Computed values

Calculations on an interstitial S atom in the subsurface layers of the Ni/Si-terminated NiSi(111) slab (axes b < a < c, 1.3 S atoms/nm², most stable site up to 2.15 Å deep) with rev-vdW-DF2 (remark: this method missed its lab check on pure metals; a whole plane shifted sideways, so it may depend on the slab's size; metastable, as a structure with a displaced host atom lies over 1 eV lower) yield an absorption energy (S taken from gaseous H2S minus H2, negative if exothermic) of 2.87 eV and an energy relative to S on the surface of 4.24 eV. With transition-state theory on optB88-vdW//r²SCAN+rVV10, we obtain for the reaction Ru(cymene)(chd) → Ru(cymene)* + chd* (with further changes of bonds; Ru(cymene)(chd) = (1,3-cyclohexadiene)(p-cymene)ruthenium) on bare C54-TiSi2(001) (1.57 nm² cell, gas at 10 Pa) (remark: r2SCAN+rVV10 missed its lab check on sticking probabilities; a higher saddle may lie on the way; the adsorbed molecule has a nearly broken bond; the slab has a lower form; with estimated vibrations) a log10 of the rate constant of the reaction from the adsorbed state in s⁻¹ (250 °C) of 9.2. With rev-vdW-DF2 with spin-orbit coupling, we obtain for monolayer MoS2 on a polar monolayer of CuInP2Se6 (2×2 on 1×1 cells, the polar layer strained to fit, the polar layer's dipole away from MoS2, which lies on its side without the Cu) (remark: not checked against measurements) a valence band maximum relative to the vacuum above (at Γ in the supercell's folded zone) of -5.785 eV, a share of the valence band maximum on layer 1 from the bottom of 100 %, a share of the valence band maximum on layer 2 from the bottom of 0.00 %, a conduction band minimum relative to the vacuum above (at Γ in the supercell's folded zone) of -4.820 eV, a share of the conduction band minimum on layer 1 from the bottom of 96 % and a share of the conduction band minimum on layer 2 from the bottom of 4 %. Calculations on the gas-phase reaction Ta(vinyl)F4 → TaHF4 + C2H2 with PBE0-D3(BJ) (remark: not checked against measurements; the saddle lies below the separated products) yield an activation enthalpy at 298 K (one step) of 209.6 kJ/mol and an activation entropy at 298 K and 1 bar (one step) of -1 J/(mol K). Calculations on a free-standing (111) film of 5 cation layers cut from monoclinic (P21/c) HfO2 (with 1 × (3 O replaced by 2 N) on each face per 49 Å² cell) with r²SCAN+rVV10 (remark: not checked against measurements; the k-mesh can miss a band edge) yield an electron affinity (from the bulk band edge, mean of both faces) of 2.09 eV. Calculations on the etch step COF2(g) → COF (on 1 N and 1 Si) + F (on 1 Si) (COF2 breaking its C-F bond) on pristine (0001) facet of β-phase Si3N4 (1.50 nm² slab model) with r²SCAN+rVV10 (remark: the surface is metastable, as it has a lower form) yield a highest occupied level of the slab (before the step, relative to vacuum) of -6.21 eV, a lowest unoccupied level of the slab (before the step, relative to vacuum) of -3.33 eV and a change in the cell's outward dipole (with the products adsorbed, from the surface before the step) of 0.01 e Å. With r²SCAN+rVV10, we obtain for clean AlN(10-10) with adsorbed B2H6 (coverage 1.08 × 10¹⁴ cm⁻², molecular state) (remark: not checked against measurements; at best metastable, as a reacted form is lower in r2SCAN+rVV10) an adsorption energy (negative if bound) of -0.90 eV. Calculations on the reaction COOH* → CO* + OH* on Si-terminated tetragonal MoSi2(112) with harmonic transition-state theory on r²SCAN+rVV10//rev-vdW-DF2 (remark: the same calculation in rev-vdW-DF2 missed its lab check on barriers) yield a log10 of the forward rate constant in s⁻¹ (200 °C) of 5.5, a log10 of the forward rate constant in s⁻¹ (300 °C) of 7.0, a log10 of the forward rate constant in s⁻¹ (400 °C) of 8.1 and a log10 of the backward rate constant in s⁻¹ (300 °C, per site at unit coverages) of -1.0. Calculations on the dipolar dissociation (DD) channel e⁻ + NbF5(C2H4) → F⁻ + [NbF4(C2H4)]⁺ + e⁻ (gas phase) with ωB97M-V//ωB97X-D3(BJ) (remark: not checked against measurements) yield a thermochemical threshold energy at 0 K of 9.50 eV. With HSE06 on r²SCAN geometries, we obtain for GaAs (F-43m) with Te on 3.7% of the As sites (8.1×10²⁰ cm⁻³) (periodic array of neutral dopants, at the undoped r2SCAN lattice, no spin-orbit coupling) (remark: this method missed its lab check) a rise of the absorption edge (undoped host with as many electrons in rigid bands) of 0.811 eV, an optical effective mass (undoped host with as many electrons in rigid bands) of 0.204 m_e and a unscreened plasma energy (undoped host with as many electrons in rigid bands) of 2.34 eV. Calculations on the reaction OH* + AcOH → OAc* + H2O (AcOH = acetic acid) on hydroxylated m-ZrO2(-111) surface (4.5 bridging OH/nm²) (1.33 nm² surface unit cell, gas-phase pressure of 10 Pa) with transition-state theory on rev-vdW-DF2//r²SCAN+rVV10 (remark: not checked against measurements; an upper limit; the product isn't quite the equation's) yield a Arrhenius activation energy of desorption of the gaseous product (250 °C) of 0.37 eV and a log10 of the rate constant of desorption of the gaseous product in s⁻¹ (250 °C) of 13.0. Calculations on the reaction H2 → H* + H* (dissociative adsorption) on clean Rh(111) (lateral cell area of 0.99 nm²) with rev-vdW-DF2//r²SCAN+rVV10 (remark: r2SCAN+rVV10 missed its lab check on barriers; its electronic state is in doubt; r2SCAN+rVV10's magnetism here may be an artefact) yield an activation barrier (from the adsorbed state) of 0.02 eV, a transition-state energy (relative to the separated reactants) of -0.44 eV and a reverse barrier of 0.57 eV. Calculations on gaseous SnEt3Cl⁺ (doublet, cation of: chlorotriethyltin) with ωB97X-D3(BJ) yield a largest C-Sn-Cl angle of 110 degrees. With rev-vdW-DF2, we obtain for NH3* on Ru/Si-terminated RuSi(110) (CsCl-type) (lateral cell area: 0.97 nm²) (remark: not checked against measurements; at best metastable in rev-vdW-DF2) a mean adsorption energy per adsorbate (negative if bound) (7.2 per nm²) of -0.50 eV. Calculations on the gas-phase reaction WCl6 + HF → WFCl5 + HCl with CCSD(T)//PBE0-D3(BJ) (remark: not checked against measurements; the barrier from the reactants' complex may be much higher) yield an activation enthalpy at 298 K (one step, from separated reactants) of 90.6 kJ/mol. Calculations on an isolated pair of neutral He and Be atoms (lowest electronic state found, classical scattering by the repulsive part of the potential, by centre-of-mass energy) with scalar-relativistic Hartree-Fock (remark: not checked against measurements) yield a momentum-transfer cross section (at 100 eV) of 0.549 Å², a momentum-transfer cross section (at 300 eV) of 0.189 Å² and a momentum-transfer cross section (at 1000 eV) of 0.0423 Å². Calculations on a two-atom system of uncharged H and P in free space (lowest-lying state found, classical elastic scattering, repulsive part of the interaction, P initially at rest, vs. H lab kinetic energy) with scalar-relativistic r²SCAN (remark: not checked against measurements) yield a nuclear stopping cross section (at 103 eV) of 4.59 eV Å², a nuclear stopping cross section (at 310 eV) of 5.07 eV Å², a nuclear stopping cross section (at 1033 eV) of 4.64 eV Å² and a nuclear stopping cross section (at 3098 eV) of 3.52 eV Å². Calculations on OH⁻-mediated Ga–As bond scission in the GaAs model cluster Ga(OH)2(H2O)-AsH2 in water (no further explicit waters, etchant at 1 mol/L, hydrolysis) with DLPNO-CCSD(T)/CBS//B3LYP-D4 plus ωB97M-V/SMD solvation (remark: this method missed its lab check; includes the metal's uptake of water; the metal may hold too few waters; with so few waters the separated reactants lie too high, so the etchant seems too reactive) yield a Gibbs energy of the reactant complex relative to the separated reactants (25 °C) of -89.4 kJ/mol, a Gibbs energy of the first transition state relative to the separated reactants (Ga-O forms and Ga-As breaks, 25 °C) of 3.5 kJ/mol, a Gibbs energy of the intermediate relative to the separated reactants (with the bond broken and no new group other than water on the metal, 25 °C) of -15.9 kJ/mol and a Gibbs energy of the product complex relative to the separated reactants (25 °C) of -92.4 kJ/mol. Calculations on the reaction AlMe2(OiPr) → C5H12AlO* + H* (by C-H scission; AlMe2(OiPr) = isopropoxodimethylaluminium) at a full inhibitor layer of acetylacetone (enol) (bound by Hacac → C5H7O2* + ½ H2; 2.7 per nm²) on clean Cu(111) (slab cell with a surface area of 1.48 nm²) with r²SCAN+rVV10 (remark: the inhibitors move aside, over an unknown barrier) yield a reacting C-H distance at the transition state of 1.88 Å, a reacting H-Cu distance at the transition state of 1.61 Å and a reacting C-Cu distance at the transition state of 2.10 Å. With r²SCAN+rVV10, we obtain for the tetragonal P42/nmc phase of ZrO2 in which yttrium replaces 6.25% of the cations, filling consecutive cation planes normal to the polar phase's b axis one at a time, and 1.56% of the oxygen atoms are removed for charge balance (Zr30Y2O63 periodic cell, no epitaxial constraint, relaxed lattice) an effective coordination number of Y of 7.8, a mean bond length of Y of 2.301 Å, an effective coordination number of Zr of 6.7, a mean bond length of Zr of 2.157 Å, an effective coordination number of O of 3.4 and a mean bond length of O of 2.165 Å. Calculations on chlorine substituting for oxygen in amorphous indium zinc oxide with In:Zn = 1:1 (O site originally coordinated by Zn (1.95 Å) and two In (2.05 and 2.11 Å)) with HSE06 (relaxed in HSE06) (remark: a learned potential made the glass; not checked against measurements; one site in one model; includes a lasting rearrangement of the glass) yield a transition level below conduction band (+1/-1) of -1.08 eV. With r²SCAN-D4//ωB97X-D3(BJ), we obtain for the vapor-phase elimination of atomic Br from TeHBr to give TeH (remark: not checked against measurements) a bond dissociation energy at 0 K of 2.07 eV. With DD-r²SCAN, we obtain for a substitutional bismuth impurity at the silicon site in quartz (SiO2) (P3_221) (spin magnetic moments of 1 and 0 μB in charge states 0 and -1, respectively) (remark: one vibration describes it poorly; such values missed their lab check) a Huang Rhys factor (charge 0, from the geometry of charge -1) of 46, an effective phonon energy (charge 0, along the 0/-1 configuration coordinate) of 27 meV, a Huang Rhys factor (charge -1, from the geometry of charge 0) of 42, an effective phonon energy (charge -1, along the 0/-1 configuration coordinate) of 31 meV and an emission width at 0 K (hole capture at charge -1) of 0.50 eV. Calculations on the ligand transfer O* + CCl4 → O-CCl3* + Cl*, which hands Cl to a top In atom (originally bonded to 5 O) on bare bixbyite In2O3(111) (1.78 nm² cell) with r²SCAN+rVV10 (remark: the ligand ends on another atom) yield a Cl-In distance in the product between the atoms that were meant to bond of 4.27 Å and a length of the new C-O bond in the product of 1.31 Å.